r²SCAN+rVV10 predicts that the band of the skeletal bend at Si bonded to three C and three Ru (mixed with the symmetric Ru-Si stretch of Si bonded to three C and three Ru; Ru-C stretch of CH3 bonded to Ru and Si; one mode per cell) at the reacting site before the step SiMe3* → SiMe2* + Me* (earlier: SiMe3(NMe2) dissociates at its bond to NMe2) on clean (0001) surface of ruthenium (1.0 nm² surface cell) (remark: such values missed their lab check in r2SCAN+rVV10) has a band position (harmonic approximation) of 335 1/cm and a ν̃_harm with H replaced by ²H of 296 1/cm. RPBE on rescaled r²SCAN geometries predicts that one carbon atom introduced into the amorphous W$_{64}$B$_{20}$N$_{16}$ structure (in one cell, at the most stable site, with nearby atoms B 1.63, W 2.22, W 2.23, W 2.28, W 2.32, W 2.33, W 2.33 Å away, without zero-point energy) (remark: not checked against measurements; a site's energy may be too low, if the glass itself settled; a most stable site has a host atom moved to another place, and a lower one may have been missed; a learned potential made the glass) has a solution energy at the most stable site per atom, relative to diamond of -0.29 eV. r²SCAN+rVV10 predicts that a gain peak (mostly the O-H stretch of hydrogen-bonded OH bonded to two Hf; the higher in wavenumber of 2 such) in the infrared difference spectrum (after less before, reacting groups only, field normal to the surface, 20 cm-1 line width) of the step O-H* + SiCl4 → O-SiCl3* + HCl on hydroxylated m-HfO$_{2}$(-111) surface (OH coverage: 2.3 nm⁻² terminal, 2.3 nm⁻² bridging) (1.3 nm² surface cell) (remark: not checked against measurements; the product may have lower forms) has an infrared intensity per cell of a single line as high as the gain peak of 37 km/mol. HSE06 on r²SCAN geometries predicts that an O atom (bonded to 1 In, 1 Ga and 2 Zn; 2.39 Å from the defect) at an O vacancy with one H 3.1 Å away (charge -1; as H on metal; the missing O was bonded to 1 In, 1 Ga and 2 Zn; the metals nearest to the vacant site are In at 1.7 Å, In at 2.1 Å, Zn at 2.2 Å, Ga at 2.7 Å and Zn at 3.2 Å) in non-crystalline In–Ga–Zn oxide with [In]:[Ga]:[Zn] = 1:1:2 (remark: such values missed their lab check; a learned potential made the glass; metals trap two of the electrons, and in HSE06 such forms are almost never as stable as charge +1; includes a lasting rearrangement of the glass) has a C_Q (e²qQ/h) of ¹⁷O of 3.33 MHz. DFT-HSE06 predicts that an arsenic substitutional on oxygen in corundum-type Ga$_{2}$O$_{3}$ (chemical potentials referenced to the elemental phases) (remark: an unsure finite-size correction; not checked against measurements) has a formation energy (charge +7, Fermi level at VBM) of -6.66 eV. r²SCAN on HSE06 geometries gives Cl on O's site next to N on O's site in monoclinic ZrO2 in P21/c (charge -1, spin 1/2, on the O site with 4 Zr at a mean 2.21 Å and the O site with 3 Zr at a mean 2.09 Å, about C1 symmetry, nucleus: Zr with 7 O at 2.06 to 2.30 Å, 5.56 Å from the atom with the most spin) a N↑ − N↓ in the atom's Voronoi cell of 0.007 electrons. B2GP-PLYP-D3(BJ)//ωB97X-D3(BJ) predicts that the gas-phase dissociation TiCl3(hmds) → TiCl2(hmds) + Cl (hmds: bis(trimethylsilyl)amido) (remark: not checked against measurements) has a dissociation energy at 0 K of 4.17 eV. TASK predicts that N vacancy close to the GaN(0001)/Al$_{2}$O$_{3}$ interface (0.9 Å inside GaN from interface 2, Al$_{2}$O$_{3}$/GaN on the (000-1) N face) (remark: one site in one model; one charge is only metastable; the same calculation in HSE06 missed its lab check) has a Fermi level position above the GaN VBM where the stable charge state changes between +2 and +1 of -0.20 eV, a Fermi level position above the GaN VBM where the stable charge state changes between +1 and 0 of 3.42 eV and a Fermi level position above the GaN VBM where the stable charge state changes between 0 and -1 of 3.54 eV. optB88-vdW//rev-vdW-DF2 predicts that HCHO* → CH$_{2}$* + O* on Rh(111) precovered with 3.0 CH$_{2}$CHCH$_{2}$/nm² (supercell area of 1.01 nm²) (remark: the same calculation in rev-vdW-DF2 missed its lab check on clean surfaces' barriers) has an E$_{TS}$ − E$_{IS}$, with the adsorbed reactant as initial state of 1.09 eV, an E$_{a}$ of the reverse step, with the products adsorbed apart as the reference of 1.18 eV and a ΔΔE_TS (covered − clean, each vs. gas phase) of 0.02 eV. r²SCAN + transition-state theory with a kT/h prefactor predicts that near-interface V_N, SiO$_{2}$ on the polar faces of Al$_{0.25}$Ga$_{0.75}$N (0.7 Å into the Al0.25Ga0.75N from interface 2, the N face, (000-1), of Al0.25Ga0.75N against SiO2, total charge +2, reaction: H in the N vacancy → the vacancy + H on a nearby anion) (remark: one path at one site in one model; may include a change elsewhere in the stack; the products have a lower arrangement; not checked against measurements) has a decadic logarithm of the ZPVE-corrected rate constant of the reverse reaction in s⁻¹ at 125 °C of -4.2 and a decadic logarithm of the ZPVE-corrected rate constant of the reverse reaction in s⁻¹ at 400 °C of 3.0. r²SCAN ΔSCF on HSE06 geometries gives an O atom (bonded to 1 Si at 1.61 Å and 1 Zr at 2.04 Å with an angle of 104°; 4.4 Å from the defect's centre; 0.3 Å into the amorphous SiO2 from the interface) at an O vacancy with 2 Al in place of Zr and Hf beside it (charge -2; 0.8 Å into the orthorhombic Hf0.5Zr0.5O2 from the interface) in a stack of orthorhombic Hf0.5Zr0.5O2(100) on amorphous SiO2 (remark: atoms' shifts narrowly missed their lab check; one small model of the interface; the alloy is an ordered stand-in; includes a wider rearrangement of the stack; atoms move off their sites) a ΔBE (O 1s, same atom, with defect minus without) of -1.35 eV. harmonic transition-state theory on optB88-vdW//rev-vdW-DF2 predicts that the breakup of surface-bound Mo(C$_{6}$H$_{6}$)(CO)$_{3}$ into adsorbed Mo(C$_{6}$H$_{6}$)(CO)$_{2}$ and CO fragments on the (110) face of molybdenum already carrying 1.7 C$_{6}$H$_{6}$ per square nanometer (supercell area of 1.75 nm²) (remark: the same calculation in rev-vdW-DF2 missed its lab check on clean surfaces' barriers; the barrier may be too high, as the path starts above the reactants' lowest state; may be too fast, as any rise to the separated fragments isn't counted) has a log10 of the forward rate constant in s⁻¹ at 200 °C of 5.7, a log10 of the forward rate constant in s⁻¹ at 300 °C of 6.9, a log10 of the forward rate constant in s⁻¹ at 400 °C of 7.8 and a common logarithm of the reaction probability per surface collision from the gas phase at 300 °C, layer blocking not included of 0.0. DFT-r2SCAN gives an O atom (bonded to 1 Ga and 2 Zn; 3.82 Å from the defect) at an O vacancy holding one H (charge +1; as H on metal; the missing O was bonded to 1 In and 2 Ga; nearest metals Ga at 1.8 Å, In at 1.9 Å, Ga at 2.8 Å, Ga at 3.3 Å and Ga at 3.4 Å) in non-crystalline In–Ga–Zn oxide with [In]:[Ga]:[Zn] = 2:3:1 (remark: not checked against measurements; a learned potential made the glass; without the cell's charged background, about 0.2 eV higher per unit of positive charge; with the core hole its sign may differ) an initial-state contribution to the O 1s binding energy shift from the average over O atoms in the defect-free film of -0.78 eV and an initial-state O 1s core-level binding energy shift relative to the same atom in the defect-free structure of 0.04 eV. DFT-PBEsol gives Co substituting for Ni at the coincidence interface of NiAl(110) with Si-terminated 3C-SiC(111) (one solute atom per 1.16 nm², matched at 10:14 surface cells, rotated by 10.9°, SiC strained by 1.4% and -0.6%) (remark: the same calculation in r2SCAN missed its lab check; an idealized interface, with no sites tried inside the SiC) a solute-induced change in the work of separation per solute atom in the Rice-Wang model, solute on the NiAl side after fracture (negative = embrittling) of 0.20 eV. ωB97X-D3(BJ) predicts that an intermediate of the gas-phase ligand exchange Ni(acac)2 + Al(CH3)3 → Ni(acac)(CH3) + Al(acac)(CH3)2 (triplet, with both the old and the new bonds; acac: acetylacetonate) has an interatomic distance R(Ni-O) for the bond cleaved during the reaction of 2.01 Å, a Mayer bond order of the Ni–O bond broken in the reaction of 0.70, an interatomic distance R(Al-C) for the bond cleaved during the reaction of 2.05 Å, a Mayer bond order of the Al–C bond broken in the reaction of 0.78, a r(Ni–C) for the bond made in the reaction of 2.30 Å and a Mayer bond order for the nickel–carbon bond established in the course of the reaction of 0.37. DFT-HSE06 predicts that a rhenium substitutional on tungsten in 2H-WSe$_{2}$ (total magnetization (μB): 1 for q = 0, 0 for q = -1) (remark: such energies were too low in their lab check) has a vertical absorption energy for exciting an electron from the defect at charge -1 to the conduction band of 0.26 eV and a classical (Franck-Condon) emission energy for radiative hole capture at charge -1 of 1.18 eV. DFT-r2SCAN gives an O atom (bonded to 2 Ga and 1 Zn; 3.37 Å from the defect) at interstitial H (charge -1; as a hydroxyl; nearest metals Ga at 2.5 Å, Zn at 2.6 Å, Ga at 2.7 Å, Zn at 2.7 Å and Zn at 2.9 Å) in amorphous Ga-Zn-O with Ga:Zn = 2:1 (remark: not checked against measurements; a learned potential made the glass; metals trap two of the electrons; includes a lasting rearrangement of the glass; without the cell's charged background, about 0.2 eV higher per unit of positive charge; with the core hole its sign may differ) an initial-state contribution to the O 1s binding energy shift from the average over O atoms in the defect-free film of -0.53 eV and an initial-state O 1s core-level binding energy shift relative to the same atom in the defect-free structure of -0.35 eV. HSE06-D3(BJ)//r²SCAN+rVV10 gives the reaction (O)2Ti(NMe2)2* + H2O → (O)2Ti(NMe2)(OH)* + HNMe2 (co-reactant's ligand exchange; following O-H* + Ti(NMe2)4 → O-Ti(NMe2)3* + HNMe2 and then O-H* + O-Ti(NMe2)3* → (O)2Ti(NMe2)2* + HNMe2; the grafted Ti is bonded to two O of the surface) on hydroxylated anatase-phase TiO$_{2}$ (001), terminal OH site density 4.7 per nm² (1.28 nm² supercell) (remark: r2SCAN+rVV10 missed its lab check on barriers; other bonds change too; the starting fragment isn't quite the equation's) an activation barrier relative to the adsorbed state of 0.86 eV. B3LYP-D4/C-PCM predicts that the Ge-O bond-breaking reaction in wet etching of Ge silicate by aqueous HF (cluster model GeF$_{3}$-OSi(OH)$_{3}$) (microsolvated by 3 extra waters, 1 mol/L etchant, associative route) (remark: this method missed its lab check) has a Gibbs energy change at 25 °C on going from the structure at the foot of the ωB97M-V barrier to the one at its top of 39.2 kJ mol⁻¹. DFT-PBEsol gives the band of the rock of CH2 bonded to C and Si (mixed with the rock of CH3 bonded to C; rock of CH2 bonded to two C; one mode per cell) at the reacting site before the step O-H* + O-Si(nPr)Cl2* → (O)2Si(nPr)Cl* + HCl (earlier: Si(nPr)Cl3 binds at O-H and loses Cl as HCl) on amorphous SiO$_{2}$ with 4.1 OH/nm² (1.5 nm² surface cell) (remark: not checked against measurements; one small patch, and a learned potential made the glass; rough, from few k-points) an infrared intensity per cell, sum of the two in-plane polarizations of 31 km/mol. r²SCAN+rVV10 predicts that a freestanding (001)-oriented antipolar Pbca ZrO$_{2}$ thin film with a thickness of 6 cation layers (2 Al on Zr sites and 1 O vacancy per 53 Å² cell, dopants in the innermost layers, clean surfaces, indices of the 10.1 × 5.3 × 5.1 Å bulk cell) (remark: not checked against measurements; the doped film is only metastable) has an avg. effective CN of Al of 4.8, an average length of the bonds formed by aluminum of 1.875 Å, an average Bader charge of Al of 2.50 e, a shortest Al–Al distance of 4.00 Å, a smallest separation between aluminum and a vacant oxygen site of 2.23 Å and an avg. bond-vector change (far from dopants) of 0.15 Å. DFT-r2SCAN predicts that a vacant O site near the interface of La-doped HfO$_{2}$/SiO$_{2}$ on Si(001) (4.8 Å into the amorphous HfO2 from interface 2, the first interface of SiO2 with HfO2, total charge 0, reaction: the O vacancy + H2 → 2 H on its cations) (remark: one path at one site in one model; the reactants have a lower arrangement; not checked against measurements) has an activation energy of the forward reaction of 0.21 eV and an E$_{FS}$ − E$_{IS}$ of -2.09 eV. harmonic transition-state theory on rev-vdW-DF2 predicts that the reaction Ru(C6H6)(chd)* → Ru(C6H6)* + chd* on Al-terminated RuAl(100) precovered with 22.3 Ru per nm² (1.61 nm² cell, chd: 1,3-cyclohexadiene) (remark: this method missed its lab check on clean surfaces' barriers; the search may have missed a lower arrangement of the layer; no saddle, and the path may rise further; may be too fast, as any rise to the separated fragments isn't counted) has a reactive sticking coefficient at 300 °C (log10) of 0.0. r²SCAN on HSE06 geometries gives Hf on Al's site next to Zr on Al's site in wurtzite AlN in P63mc (charge +1, spin 1/2, about C1 symmetry, nucleus: Al with 4 N at 1.86 to 1.90 Å, 5.4 Å from the atom with the most spin) (remark: the isotropic part lacks core polarization) an isotropic ²⁷Al HFCC of 16.3 MHz and a ²⁷Al dipolar hyperfine coupling b (A$_{∥}$ = a$_{iso}$ + 2b) of 0.86 MHz.